Simulation summary

[r²SCAN+rVV10//rev-vdW-DF2] the reaction Ru(CH2CHCHCH2)(PhEt)* → Ru(CH2CHCHCH)(PhEt)* + H* on Ru(0001) precovered with 3.8 NH per nm², 1.59 nm² cell, PhEt: ethylbenzene (remark: the same calculation in rev-vdW-DF2 missed its lab check on clean surfaces' barriers): E_TS − E_IS, with the adsorbed reactant as initial state = 0.34 eV, apparent activation energy relative to the gas-phase reactant = -2.17 eV, transition-state destabilization relative to the clean surface, both energies referenced to the gas (positive = less stable) = 1.31 eV
[rev-vdW-DF2] the reaction Ir(cyclo[CH2CHCHCHCHCH])(EtCp)* → Ir(EtCp)* + cyclo[CH2CHCHCHCHCH]* on Ir(211) (remark: this method missed its lab check; close to its periodic image, so may depend on the cell's size; an earlier saddle may be higher): E_TS − E_IS, with the adsorbed reactant as initial state = 0.09 eV
[RPBE//rev-vdW-DF2] reaction CO* → C* + O* on Si-terminated hexagonal MoSi2(10-11): E_TS − E_IS, with the adsorbed reactant as initial state = 1.46 eV, apparent activation energy relative to the gas-phase reactant = 0.50 eV
[optB88-vdW//rev-vdW-DF2] SiClI₂_ads → SiClI_ads + I_ads on silicon-terminated TiSi₂(111) with the C54 structure (remark: the same calculation in rev-vdW-DF2 missed its lab check): E_TS − E_IS, with the adsorbed reactant as initial state = 0.10 eV
[RPBE//rev-vdW-DF2] elementary step Mo(CH₂CHCHCH₂)₃* + * → Mo(CH₂CHCHCH₂)₂(CH₂CHCCH₂)* + H* on Mo(110): E_TS − E_IS, with the adsorbed reactant as initial state = 0.52 eV, apparent activation energy relative to the gas-phase reactant = -2.43 eV
[RPBE//rev-vdW-DF2] reaction HiPr-amd* → iPr-amd* + H* on Co(0001), HiPr-amd: N,N'-diisopropylacetamidine, iPr-amd: N,N'-diisopropylacetamidinate (remark: the reactant is unbound in this method, so this means little): E_TS − E_IS, with the adsorbed reactant as initial state = 0.65 eV
[optB88-vdW//rev-vdW-DF2] the reaction SiH2I* → SiHI* + H* on Ni/Si-terminated NiSi(111) (remark: the same calculation in rev-vdW-DF2 missed its lab check): E_TS − E_IS, with the adsorbed reactant as initial state = 0.62 eV
[r²SCAN+rVV10//rev-vdW-DF2] bond scission of adsorbed CH₂OH that gives CH₂* and OH* on the Si-terminated (101̄2) surface of NbSi₂ (remark: the same calculation in rev-vdW-DF2 missed its lab check): E_TS − E_IS, with the adsorbed reactant as initial state = 0.77 eV